Calculated properties

r2SCAN on r2SCAN+rVV10 geometries run on free-standing (001) slab of tetragonal (P42/nmc) HfO2 with 6 cation layers, indexed on a 3.6 × 3.6 × 5.2 Å cell, at -1.5% biaxial strain, bare (remark: not checked against measurements; it may have no barrier to the lower form; only metastable) finished: surface energy σ (mean of both faces, relative to the equally strained crystal) = 1.4 J m-2, energy above the unstrained bulk P21/c phase = 556.6 meV per cation, absolute vacuum-level difference between the two surfaces = 0.00 eV
RPBE ΔSCF on r2SCAN+rVV10 geometries run on pristine Al(111), C atom (in C2H4; bonded to 2 H and C, and to Al of the surface; one of 2 alike) of the adsorbed product of the step Et* → CH2=CH2* + H* (earlier: Et is adsorbed alone), coverage 0.91 per nm² (remark: not checked against measurements; the product may have lower forms) finished: C 1s CLS (reference: C bonded to 3 H and C in C2H6 gas, adsorbate-free surface WF added) = -3.58 eV
G0W0 from r2SCAN + r2SCAN relaxation energies run on cubic Al1 Ga3 P4 (#215), substitutional Zr on the Al site, an ordered alloy (remark: less sure for a partly filled d or f shell; not converged with the cell's size; not checked against measurements) finished: trap level Et − Ev (1+/0) = 1.67 eV
LAK ΔSCF on r2SCAN geometries run on amorphous In-Ga-Zn oxide (In:Ga:Zn = 2:3:1), In atom (with a share of the trapped electrons; neighbours O at 2.11, 2.17 and 2.20 Å; nearest metal In at 2.98 Å; 2.42 Å from the defect) at interstitial H (charge -1; as a hydroxyl; nearest metals Zn at 2.2 Å, In at 2.4 Å, In at 2.6 Å, In at 2.8 Å and Ga at 3.3 Å) (remark: not checked against measurements; a learned potential made the glass; metals trap two of the electrons, and in HSE06 such forms are almost never as stable as charge +1; without the cell's charged background, about 0.2 eV higher per unit of positive charge) finished: In 3d chemical shift in binding energy, referenced to the average of all In sites in the defect-free film = -0.22 eV
r2SCAN + transition-state theory with a kT/h prefactor run on SiO2 on Si0.75Ge0.25(001) pseudomorphic to Si, Si dangling bond (backed by two Si and one Ge, a model of the Pb1 centre) near the interface, 1.0 Å into the Si0.75Ge0.25 from interface 1, total charge 0, reaction: Si-F → bare Si + F in a nearby bond (remark: one path at one site in one model; the bonds that change differ from those named; not checked against measurements) finished: log₁₀(kf / s⁻¹) at 125 °C = -14.9, log₁₀(kf / s⁻¹) at 400 °C = -3.3, log10(reverse rate / 1 s⁻¹) at 125 °C = 8.1, log10(reverse rate / 1 s⁻¹) at 400 °C = 10.3
DFT (r2SCAN) run on amorphous In-Zn oxide (In:Zn = 1:2), O atom (neighbours Zn at 1.93 Å (which has 3 O), Zn at 1.96 Å (4 O), Zn at 1.98 Å (4 O), In at 2.25 Å (6 O); 2.52 Å from the defect) at interstitial H (charge -1; as H on metal; nearest metals Zn at 1.9 Å, In at 1.9 Å, Zn at 1.9 Å, Zn at 3.2 Å and Zn at 3.2 Å) (remark: such values missed their lab check; a learned potential made the glass; usually not the lowest form at this charge; includes a lasting rearrangement of the glass) finished: ¹⁷O QCC (C_Q) = -1.51 MHz, electric-field-gradient (EFG) asymmetry η = 0.29
r2SCAN-D4/SMD//B3LYP-D4 with 12 explicit outer waters run on aqueous-phase ligand exchange between [Ru(OH)4(H2O)2] and C2H4O2 yielding [Ru(C2H3O2)(OH)3(H2O)2] + H2O, ligand, in any protonation state: acetate (remark: not checked against measurements, and ωB97M-V/SMD's mean absolute error on binding constants is 2.5 log units) finished: base-10 logarithm of the equilibrium constant at 25 °C = 2.3
hybrid DFT (HSE06) run on β-Ga2O3 (C2/m), N on O's site next to interstitial Li, charge +1, spin 1/2, on the O site with 3 Ga at a mean 1.87 Å, about C1 symmetry, nucleus: O with 3 Ga at 1.81 to 1.94 Å, 2.94 Å from the atom with the most spin finished: isotropic ¹⁷O HFCC = -4.78 MHz, uniaxial hyperfine constant b of the oxygen-17 nucleus (A∥ = a + 2b) = -4.23 MHz, ¹⁷O quadrupolar coupling constant CQ = 6.35 MHz, EFG asymmetry (Vxx − Vyy)/Vzz = 0.01, Voronoi spin population of the atom = 0.023 electrons, Ns↑ − Ns↓ in the atom's PAW sphere = 0.001 electrons
r2SCAN+rVV10 run on otherwise H-covered Si(110), reaction Br* + H* → HBr(g) (recombinative desorption) at two top atoms that face each other across a trough (Si-Br and Ge-H), 1.25 nm² cell finished: ZPE correction to the reaction energy, to the separated products = -0.08 eV
DFT (PBEsol) run on bare TiN(100), band of the C-H stretch of CH3 bonded to Si (2 modes per cell) at the reacting site after the step SiMe3Cl → SiMe3* + Cl*, 1.2 nm² cell (remark: not checked against measurements; the product may have lower forms) finished: infrared intensity per cell for polarization perpendicular to the surface = 2.7 km/mol
DFT (PBEsol) run on hydroxylated m-ZrO2(001) (7.5 μ-OH per nm²), band of the antisymmetric Si-C stretch of CH3 bonded to Si (mixed with the rock of CH3 bonded to Si; one mode per cell) at the reacting site after the step O-H* + SiMe3(NMe2) → O-SiMe3* + HNMe2, 1.1 nm² cell (remark: not checked against measurements; the product may have lower forms; rough, from few k-points) finished: infrared intensity per cell, sum of the two in-plane polarizations = 26 km/mol
r2SCAN+rVV10 run on glassy AlOF, ligand transfer F* + Zn(C2H5)2 → C2H5* + ZnF(C2H5), which hands C2H5 to a top Al atom (originally bonded to 4 F and 2 O), 1.39 nm² cell (remark: this method missed its lab check on barriers; a more strongly bound state lies off this path; one site of one small amorphous model; the ligand ends on another atom; the starting site has a lower form) finished: overall barrier height with desorption, max(Ej − Ei) for state j after state i = 2.00 eV